Calculations on orthorhombic GeSi$_{3}$ in Pmn2$_{1}$ ((001)-plane biaxial strain: +1.5%, cell clamped out of plane) with MACE-MPA-0 (machine-learned potential) yield a lowest optical phonon frequency at Γ (imaginary shown as negative) of 104.5 cm-1.
Calculations on trigonal HfSi$_{2}$C$_{3}$ in P3m1 with SevenNet-0 (machine-learned potential) yield a C44 of 25.68 GPa, a ν$_{VRH}$ of 0.367, a longitudinal acoustic velocity (polycrystalline average) of 6.644 km/s, an aggregate shear-wave velocity V$_{S}$ of 3.047 km/s and a Debye temperature derived from elastic moduli of 444.7 K.
Calculations on cubic Co$_{6}$RuLu$_{4}$Ge$_{6}$ in Im$\bar{3}$m with PBE yield a volume per atom of 15.3 A^3/atom.
With PBE, we obtain for orthorhombic Al$_{4}$Sb$_{3}$As in Amm2 ((001)-plane biaxial strain: +1.6%, cell clamped out of plane) an elastic strain energy of 5.153 meV/atom and an average in-plane normal stress (+ tensile, − compressive) of 1.786 GPa.